According to r2SCAN+U+rVV10, Sn2CoO2F3 in #7 has a ΔHf of -2.03 eV atom⁻¹.

According to r2SCAN+U, AlMn2O2F3 in #8 has a ΔHf of -2.94 eV atom⁻¹.